First-principles data

Task: estimate the ωB97X-D3(BJ) result for the reactant complex of the gas-phase reaction Hf(MeCp)2(CH3)2 + Si(OH)(CH3)(OSiH3)2 → Hf(OSi(CH3)(OSiH3)2)(MeCp)2(CH3) + CH4 (singlet; second reactant: a molecular model of a silanol beside a methyl; surface modeled: a low-k organosilicate).
Answer: entropy at 298 K and 1 bar relative to the separated reactants -206.2 J/(mol K) and total Hirshfeld charge on the first reactant's atoms 0.05 e

Q: What does ωB97X-D3(BJ) give for a gas-phase MoO2Cl2 + GeH2 → MoO2(GeH2Cl)Cl insertion intermediate (total spin 0, having both the existing and the new bonds)?
A: The entropy at 298 K and 1 bar relative to the separated reactants is -156.1 J/(mol K) and the total Hirshfeld charge on the first reactant's atoms is -0.19 e.

Task: estimate the ωB97X-D3(BJ) result for the reactant complex of the gas-phase abstraction Ru(C6H6)(chd) + F → Ru(cyclo[CH2CHCHCHCHCH])(C6H6) + HF (doublet; chd: 1,3-cyclohexadiene).
Answer: entropy at 298 K and 1 bar relative to the separated reactants -101.7 J/(mol K), Ru-F distance (additional bond between the two reactants) 1.94 Å, Ru-F Mayer bond order (additional bond between the two reactants) 0.61, total Hirshfeld charge on the first reactant's atoms 0.39 e and net spin population on the first reactant's atoms 0.94

Task: estimate the ωB97X-D3(BJ) result for the reactant complex of the gas-phase protolysis TaH3Cp2 + HI → TaH3CpI + CpH (spin singlet).
Answer: entropy at 298 K and 1 bar relative to the separated reactants -136.7 J/(mol K) and total Hirshfeld charge on the first reactant's atoms 0.10 e

Task: estimate the ωB97X-D3(BJ) result for the pre-reaction complex of the gas-phase protolysis In(CH3)3 + CH3SH → In(CH3S)(CH3)2 + CH4 (spin singlet).
Answer: entropy at 298 K and 1 bar relative to the separated reactants -148.7 J/(mol K) and total Hirshfeld charge on the first reactant's atoms -0.23 e

Q: What does ωB97X-D3(BJ) give for the reactant complex of the gas-phase protolysis Cu(dmap)2 + (CH3)2NNH2 → Cu(CH3N(CH3)NH)(dmap) + Hdmap (doublet; Hdmap: 1-dimethylamino-2-propanol, dmap: 1-dimethylamino-2-propoxide)?
A: The entropy at 298 K and 1 bar relative to the separated reactants is -192.0 J/(mol K), the total Hirshfeld charge on the first reactant's atoms is -0.05 e and the net spin population on the first reactant's atoms is 0.98.

Q: What does ωB97X-D3(BJ) give for the post-reaction complex for the gas-phase ligand metathesis SnH3(CH3) + AlH3 → SnH4 + AlH2(CH3) (spin singlet)?
A: The entropy at 298 K and 1 bar relative to the separated reactants is -114.5 J/(mol K), the Sn-Al distance (additional bond between the two reactants) is 3.12 Å, the Sn-Al Mayer bond order (additional bond between the two reactants) is 0.20 and the total Hirshfeld charge on the first reactant's atoms is 0.03 e.

Q: What does ωB97X-D3(BJ) give for the reactant complex of the gas-phase abstraction MoO2(acac)2 + OH → MoO2(CH3C(O)CHC(CH2)O)(acac) + H2O (doublet; acac: acetylacetonate)?
A: The entropy at 298 K and 1 bar relative to the separated reactants is -127.1 J/(mol K), the C-O distance (additional bond between the two reactants) is 2.42 Å, the C-O Mayer bond order (additional bond between the two reactants) is 0.16, the total Hirshfeld charge on the first reactant's atoms is 0.14 e and the net spin population on the first reactant's atoms is 0.16.

Q: What does ωB97X-D3(BJ) give for an intermediate of the proton-transfer (protolysis) reaction RhClF5 + HCl → RhCl2F4 + HF in the gas phase (quartet, whose only reacting bonds are the old Rh-F and the new H-F, off the path)?
A: The entropy at 298 K and 1 bar relative to the separated reactants is -125.9 J/(mol K), the F-Cl distance (additional bond between the two reactants) is 2.43 Å, the F-Cl Mayer bond order (additional bond between the two reactants) is 0.15, the total Hirshfeld charge on the first reactant's atoms is -0.22 e and the net spin population on the first reactant's atoms is 2.11.

Task: estimate the ωB97X-D3(BJ) result for a gas-phase NbF5 + SiHCl → Nb(SiHClF)F4 insertion intermediate (off-path singlet with both the original and the newly formed bonds).
Answer: entropy at 298 K and 1 bar relative to the separated reactants -159.4 J/(mol K), Nb-H distance (additional bond between the two reactants) 1.89 Å, Nb-H Mayer bond order (additional bond between the two reactants) 0.55 and total Hirshfeld charge on the first reactant's atoms 0.00 e

Task: estimate the ωB97X-D3(BJ) result for the pre-reaction complex of the gas-phase protolysis TaBr3F2 + HF → TaBr2F3 + HBr (spin singlet).
Answer: entropy at 298 K and 1 bar relative to the separated reactants -120.8 J/(mol K) and total Hirshfeld charge on the first reactant's atoms -0.13 e

Task: estimate the ωB97X-D3(BJ) result for the reactant complex of the gas-phase abstraction Ir(Me-amd)(CO)2 + OH → Ir(CH3NC(CH2)NCH3)(CO)2 + H2O (doublet; Me-amd: N,N'-dimethylacetamidinate).
Answer: entropy at 298 K and 1 bar relative to the separated reactants -151.0 J/(mol K), Ir-O distance (additional bond between the two reactants) 2.12 Å, Ir-O Mayer bond order (additional bond between the two reactants) 0.72, total Hirshfeld charge on the first reactant's atoms 0.29 e and net spin population on the first reactant's atoms 0.77

Task: estimate the ωB97X-D3(BJ) result for the product complex of the gas-phase abstraction Co(tmeda)Cl2 + O → Co(CH3N(CH2)CH2CH2N(CH3)CH3)Cl2 + OH (quartet; tmeda: tetramethylethylenediamine).
Answer: entropy at 298 K and 1 bar relative to the separated reactants -120.4 J/(mol K), Co-O distance (additional bond between the two reactants) 1.91 Å, Co-O Mayer bond order (additional bond between the two reactants) 0.63, total Hirshfeld charge on the first reactant's atoms 0.42 e and net spin population on the first reactant's atoms 2.90

Task: estimate the ωB97X-D3(BJ) result for the reactant complex of the gas-phase ligand exchange ZrH3Cl + SiH4 → ZrH4 + SiH3Cl (singlet).
Answer: entropy at 298 K and 1 bar relative to the separated reactants -126.8 J/(mol K), Zr-Si distance (additional bond between the two reactants) 2.82 Å, Zr-Si Mayer bond order (additional bond between the two reactants) 0.42, Zr-H distance (additional bond between the two reactants) 2.24 Å, Zr-H Mayer bond order (additional bond between the two reactants) 0.14 and total Hirshfeld charge on the first reactant's atoms -0.18 e

Task: estimate the ωB97X-D3(BJ) result for the product complex of the gas-phase silylation Ru(Me-amd)2(CO)2 + SiH2Cl2 → Ru(Me-amd)(SiHCl2)(CO)2 + HMe-amd (singlet; HMe-amd: N,N'-dimethylacetamidine, Me-amd: N,N'-dimethylacetamidinate).
Answer: entropy at 298 K and 1 bar relative to the separated reactants -191.8 J/(mol K) and total Hirshfeld charge on the first reactant's atoms 0.16 e

Q: What does ωB97X-D3(BJ) give for an intermediate of the gas-phase ligand exchange HfCl4 + Ga(CH3)3 → Hf(CH3)Cl3 + Ga(CH3)2Cl (singlet, with both the old and the new bonds, off the path)?
A: The entropy at 298 K and 1 bar relative to the separated reactants is -184.2 J/(mol K), the Hf-Ga distance (additional bond between the two reactants) is 2.79 Å, the Hf-Ga Mayer bond order (additional bond between the two reactants) is 0.16, the Hf-C distance (additional bond between the two reactants) is 2.67 Å, the Hf-C Mayer bond order (additional bond between the two reactants) is 0.31 and the total Hirshfeld charge on the first reactant's atoms is -0.16 e.

Task: estimate the ωB97X-D3(BJ) result for the reactant complex of the gas-phase protolysis WOF4 + (CH3)3CNH2 → WO((CH3)3CNH)F3 + HF (spin singlet).
Answer: entropy at 298 K and 1 bar relative to the separated reactants -173.5 J/(mol K) and total Hirshfeld charge on the first reactant's atoms -0.23 e

Q: What does ωB97X-D3(BJ) give for the product complex of the gas-phase protolysis Ru(Me-amd)2(CO)2 + CH3OH → Ru(Me-amd)(CH3O)(CO)2 + HMe-amd (singlet; HMe-amd: N,N'-dimethylacetamidine, Me-amd: N,N'-dimethylacetamidinate)?
A: The entropy at 298 K and 1 bar relative to the separated reactants is -196.9 J/(mol K) and the total Hirshfeld charge on the first reactant's atoms is 0.21 e.

Task: estimate the ωB97X-D3(BJ) result for the reactant complex of the gas-phase abstraction Rh(EtCp)(cod) + OH → Rh(cyclo[C(CH2CH2)CHCHCHCH])(cod) + H2O (doublet; cod: 1,5-cyclooctadiene).
Answer: entropy at 298 K and 1 bar relative to the separated reactants -139.5 J/(mol K), Rh-O distance (additional bond between the two reactants) 2.26 Å, Rh-O Mayer bond order (additional bond between the two reactants) 0.64, total Hirshfeld charge on the first reactant's atoms 0.35 e and net spin population on the first reactant's atoms 0.74

Q: What does ωB97X-D3(BJ) give for the pre-reaction complex of the gas-phase oxidative addition RhH(PF3)3 + NH3 → RhH2(NH2)(PF3)3 (spin singlet)?
A: The entropy at 298 K and 1 bar relative to the separated reactants is -156.1 J/(mol K) and the total Hirshfeld charge on the first reactant's atoms is -0.22 e.

Q: What does ωB97X-D3(BJ) give for the post-reaction complex of the gas-phase protolysis Ta(CH3O)5 + HCl → Ta(CH3O)4Cl + CH3OH (spin singlet)?
A: The entropy at 298 K and 1 bar relative to the separated reactants is -150.3 J/(mol K) and the total Hirshfeld charge on the first reactant's atoms is 0.11 e.

Q: What does ωB97X-D3(BJ) give for the reactant complex of the gas-phase ligand exchange SiH2(CH3)(N(CH3)2) + Al(CH3)3 → SiH(CH3)2(N(CH3)2) + AlH(CH3)2 (spin singlet)?
A: The entropy at 298 K and 1 bar relative to the separated reactants is -200.4 J/(mol K), the N-Al distance (additional bond between the two reactants) is 2.07 Å, the N-Al Mayer bond order (additional bond between the two reactants) is 0.42 and the total Hirshfeld charge on the first reactant's atoms is 0.32 e.

Task: estimate the ωB97X-D3(BJ) result for the reactant complex of the gas-phase protolysis YCp3 + N2H4 → Y(NH2NH)Cp2 + CpH (singlet).
Answer: entropy at 298 K and 1 bar relative to the separated reactants -154.8 J/(mol K) and total Hirshfeld charge on the first reactant's atoms -0.20 e